When beta-Y2Si2O7 (C2/m) (-0.75% biaxial strain in the (100) plane) is calculated with PET-OMat-S (machine-learned potential), the energy relative to the unstrained cell is 0.879 meV/atom and the mean in-plane stress, positive in tension is -1.417 GPa.
We ran GFN1-xTB (tight binding) on Nb2S5 (I4/mmm) and found that its elastic Debye temperature is 234.6 K.
When ordered Zr0.25Ti1.75N (Cm) (+2% biaxial strain in the (001) plane) is calculated with PET-OMat-S (machine-learned potential), the volume is 13.2 Å³/atom.
When LaYO3 (P3m1) (-1% uniaxial strain along [0001]) is calculated with GGA-PBEsol, the lattice constant a is 3.790 Å, the lattice constant c is 17.52 Å, the density is 6.304 g/cm³, the mean distance to the nearest neighbour is 2.328 Å, the shortest distance from Y to its first shell of neighbours is 2.205 Å and the longest distance from Y to its first shell of neighbours is 2.547 Å.
We ran PBE+D3 on Ba2AgSb (Fm-3m) (remark: doubtful) and found that its computed band gap is 0.17 eV.
We ran MACE-MPA-0 (machine-learned potential) on CuPt-ordered Ga0.5Al0.5As (-3% uniaxial strain along [0001]) and found that its volume is 23.1 Å³/atom.
We ran GGA-PBE on InCrF4 (P-43m) and found that its magnetic moment is 0.50 μB/atom.
When Sc3GaAs4 (P3m1) is calculated with PBE+rVV10L (remark: doubtful: it includes the strain energy of another functional's geometry), the formation energy is -0.77 eV/atom.
When ordered Ge0.25Sn0.75S1.25Se0.75 (Pm) is calculated with PBE+D3(BJ), the volume is 22.7 Å³/atom.
When GeGa2Te4 (R3m) (+1.6% biaxial strain in the (0001) plane) is calculated with rev-vdW-DF2, the density of states within about 0.2 eV of the Fermi level is 0.292 states/eV per atom, the energy relative to the unstrained cell is 3.656 meV/atom and the mean in-plane stress, positive in tension is 1.292 GPa.
When TaNb2P3 (Immm) is calculated with MACE-MPA-0 (machine-learned potential) (remark: without LO-TO splitting), the highest zone-center phonon is 331 cm-1.
When ScInGa2O6 (R3) is calculated with GGA-PBE, the electron effective mass is 0.29 m_e.
Measurements on SiC (phase not stated) find a formation enthalpy of -66.2 kJ/mol, or -0.343 eV/atom (298 K). We ran PET-MAD-S 1.6 (machine-learned potential) on 14H-SiC (P3m1) and found that its formation energy is -0.34 eV/atom.
When LaGdB12 (Fm-3m) (+2% uniaxial strain along [110]) is calculated with MACE-MPA-0 (machine-learned potential), the energy relative to the unstrained cell is 2.413 meV/atom and the uniaxial stress, positive in tension is 3.874 GPa.
When In2GaAlN4 (I-4) is calculated with PBE+D3, the computed band gap is 0.93 eV.
We ran GGA-PBEsol on LiNbS3 (R-3) (+1.5% uniaxial strain along [1-100]) and found that its lattice constant a is 6.207 Å, its lattice constant c is 17.27 Å, its density is 3.423 g/cm³, its mean distance to the nearest neighbour is 2.368 Å, its shortest distance from S to its first shell of neighbours is 2.330 Å and its longest distance from S to its first shell of neighbours is 2.617 Å.